First-principles data

## an isolated pair of neutral Y and Hf atoms, lowest electronic state found, the interaction energy over the bare nuclei's repulsion
scalar-relativistic r2SCAN results
remark: not checked against measurements
interatomic screening function at 0.35 Å separation: 0.0821
interatomic screening function at 0.4 Å separation: 0.0643
interatomic screening function at 0.45 Å separation: 0.0510
interatomic screening function at 0.5 Å separation: 0.0403
interatomic screening function at 0.6 Å separation: 0.0252
interatomic screening function at 0.7 Å separation: 0.0166

## pair of neutral Al and Ta atoms in vacuum, lowest electronic state found, the interaction energy over the bare nuclei's repulsion
scalar-relativistic r2SCAN results
remark: not checked against measurements; lacks spin-orbit coupling, which matters here
interatomic screening function at 1.5 Å separation: 0.00144
interatomic screening function at 1.6 Å separation: 0.000985
interatomic screening function at 1.8 Å separation: 0.000392
interatomic screening function at 2 Å separation: 1.03e-05
interatomic screening function at 2.2 Å separation: -0.000221
interatomic screening function at 2.4 Å separation: -0.000349

## pair of neutral I and Re atoms in vacuum, lowest electronic state found, the interaction energy over the bare nuclei's repulsion
scalar-relativistic r2SCAN results
remark: not checked against measurements
interatomic screening function at 0.9 Å separation: 0.00778
interatomic screening function at 1 Å separation: 0.00552
interatomic screening function at 1.1 Å separation: 0.00394

## pair of neutral Al and W atoms in vacuum, lowest electronic state found, the interaction energy over the bare nuclei's repulsion
scalar-relativistic r2SCAN results
remark: not checked against measurements; lacks spin-orbit coupling, which matters here
interatomic screening function at 1.5 Å separation: 0.00143
interatomic screening function at 1.6 Å separation: 0.000983
interatomic screening function at 1.8 Å separation: 0.000375
interatomic screening function at 2 Å separation: 1.2e-05
interatomic screening function at 2.2 Å separation: -0.000183
interatomic screening function at 2.4 Å separation: -0.000308

## pair of neutral Zn and Lu atoms in vacuum, lowest electronic state found, the interaction energy over the bare nuclei's repulsion
scalar-relativistic r2SCAN results
remark: not checked against measurements
interatomic screening function at 0.8 Å separation: 0.0109
interatomic screening function at 0.9 Å separation: 0.00730
interatomic screening function at 1 Å separation: 0.00501
interatomic screening function at 1.1 Å separation: 0.00348
interatomic screening function at 1.2 Å separation: 0.00243
interatomic screening function at 1.3 Å separation: 0.00170

## pair of neutral Br and Bi atoms in vacuum, lowest electronic state found, the interaction energy over the bare nuclei's repulsion
scalar-relativistic r2SCAN results
remark: not checked against measurements
interatomic screening function at 0.8 Å separation: 0.0129
interatomic screening function at 0.9 Å separation: 0.00896
interatomic screening function at 1 Å separation: 0.00630

## pair of neutral Li and Be atoms in vacuum, lowest electronic state found, the interaction energy over the bare nuclei's repulsion
scalar-relativistic r2SCAN results
remark: not checked against measurements
interatomic screening function at 0.25 Å separation: 0.378
interatomic screening function at 0.3 Å separation: 0.321
interatomic screening function at 0.35 Å separation: 0.271
interatomic screening function at 0.4 Å separation: 0.228
interatomic screening function at 0.45 Å separation: 0.191
interatomic screening function at 0.5 Å separation: 0.161

## Ge–Ge pair (neutral atoms, isolated), lowest electronic state found, the interaction energy over the bare nuclei's repulsion
scalar-relativistic r2SCAN results
remark: not checked against measurements
interatomic screening function at 2 Å separation: -0.000314

## pair of neutral He and Cu atoms in vacuum, lowest electronic state found, the interaction energy over the bare nuclei's repulsion
scalar-relativistic r2SCAN results
remark: not checked against measurements
interatomic screening function at 0.05 Å separation: 0.683
interatomic screening function at 0.07 Å separation: 0.601
interatomic screening function at 0.1 Å separation: 0.505
interatomic screening function at 0.125 Å separation: 0.442
interatomic screening function at 0.15 Å separation: 0.390
interatomic screening function at 0.2 Å separation: 0.301

## pair of neutral Sr and La atoms in vacuum, lowest electronic state found, the interaction energy over the bare nuclei's repulsion
scalar-relativistic r2SCAN results
remark: not checked against measurements; r2SCAN's free La atom has a configuration that isn't the lowest in CCSD(T)
interatomic screening function at 1.1 Å separation: 0.00642
interatomic screening function at 1.2 Å separation: 0.00485
interatomic screening function at 1.3 Å separation: 0.00365
interatomic screening function at 1.4 Å separation: 0.00272
interatomic screening function at 1.5 Å separation: 0.00204
interatomic screening function at 1.6 Å separation: 0.00153

## an isolated pair of neutral Ca and La atoms, lowest electronic state found, the interaction energy over the bare nuclei's repulsion
scalar-relativistic r2SCAN results
remark: not checked against measurements; r2SCAN's free La atom has a configuration that isn't the lowest in CCSD(T)
interatomic screening function at 2.8 Å separation: -0.000107

## pair of neutral Ne and Cu atoms in vacuum, lowest electronic state found, the interaction energy over the bare nuclei's repulsion
scalar-relativistic r2SCAN results
remark: not checked against measurements
interatomic screening function at 1.6 Å separation: 0.000815
interatomic screening function at 1.8 Å separation: 0.000389
interatomic screening function at 2 Å separation: 0.000203
interatomic screening function at 2.2 Å separation: 0.000112
interatomic screening function at 2.4 Å separation: 6.15e-05
interatomic screening function at 2.6 Å separation: 3.2e-05